Q: What does r²SCAN+U fit to orders, Monte Carlo give for TiVO3 (R3c) (transition: Néel)?
A: The T_N (fit to magnetic configurations) is 170 K.

Task: estimate the r²SCAN+U fit to orders, Monte Carlo result for tetragonal NiSr2O2Cl2 (I4/mmm) (transition: Néel).
Answer: T_N (fit to magnetic configurations) 127 K

Q: What does r²SCAN+rVV10 fit to orders, Monte Carlo give for orthorhombic MnLiP (Fddd) (transition: Néel)?
A: The T_N (fit to magnetic configurations) is 643 K.

Task: estimate the r²SCAN+U+rVV10 fit to orders, Monte Carlo result for orthorhombic FeTlCl3 (Cmmm).
Answer: T_N (fit to magnetic configurations) 174 K

Q: What does r²SCAN fit to orders, Monte Carlo give for orthorhombic Mn4KAsSe3 (Amm2) (transition: Néel)?
A: The T_N (fit to magnetic configurations) is 454 K.

Q: What does r²SCAN+U fit to orders, Monte Carlo give for monoclinic Mn3Li2O7 (C2/m) (transition: Néel)?
A: The T_N (fit to magnetic configurations) is 83 K.

Q: What does r²SCAN+U fit to orders, Monte Carlo give for cubic MnNi3O4 (Pm-3m)?
A: The T_N (fit to magnetic configurations) is 273 K.

Q: What does r²SCAN+U fit to orders, Monte Carlo give for monoclinic Fe2O5As (C2/c) (transition: Néel)?
A: The T_N (fit to magnetic configurations) is 271 K.